Calculated properties

## the reaction Ir(MeCp)(cod)* → Ir(cyclo[C(CH2)CHCHCHCH])(cod)* + H* on Ir(211) precovered with 7.7 CO per nm², 1.82 nm² cell, cod: 1,5-cyclooctadiene
harmonic transition-state theory on r2SCAN+rVV10//rev-vdW-DF2 results
remark: the same calculation in rev-vdW-DF2 missed its lab check on clean surfaces' barriers; may be too fast, as any rise to the separated fragments isn't counted
log10 of the forward rate constant in s⁻¹ (200 °C): 7.9
log10 of the forward rate constant in s⁻¹ (300 °C): 8.8
log10 of the forward rate constant in s⁻¹ (400 °C): 9.4

## reaction N2H4* → 2 NH2* on Ru(10-15) precovered with 1.2 dmbd per nm², 1.69 nm² cell, dmbd: 2,3-dimethylbutadiene
harmonic transition-state theory on optB88-vdW//rev-vdW-DF2 results
remark: the same calculation in rev-vdW-DF2 missed its lab check on clean surfaces' barriers
log10 of the forward rate constant in s⁻¹ (200 °C): 10.3
log10 of the forward rate constant in s⁻¹ (300 °C): 10.9
log10 of the forward rate constant in s⁻¹ (400 °C): 11.3
log10 of the backward rate constant in s⁻¹ (300 °C, per site at unit coverages): -13.0

## reaction AlH3(N(CH3)3)* → AlH3* + N(CH3)3* on Mo(110) precovered with 2.3 acac per nm², 1.75 nm² cell, acac: acetylacetonate
harmonic transition-state theory on rev-vdW-DF2 results
remark: this method missed its lab check on clean surfaces' barriers; it may split as it lands; the layer has a lower arrangement that the search missed; only an estimate, as no saddle converged; may be too fast, as any rise to the separated fragments isn't counted
log10 of the forward rate constant in s⁻¹ (200 °C): 0.7
log10 of the forward rate constant in s⁻¹ (300 °C): 3.1
log10 of the forward rate constant in s⁻¹ (400 °C): 4.8

## reaction Rh(acac)(cod)* → Rh(CH3C(O)CHC(CH2)O)(cod)* + H* on Rh(100), acac: acetylacetonate, cod: 1,5-cyclooctadiene
harmonic transition-state theory on rev-vdW-DF2 results
remark: this method missed its lab check on barriers
log10 of the forward rate constant in s⁻¹ (200 °C): 8.0
log10 of the forward rate constant in s⁻¹ (300 °C): 8.7
log10 of the forward rate constant in s⁻¹ (400 °C): 9.3
log10 of the reaction probability per collision from the gas (300 °C): 0.0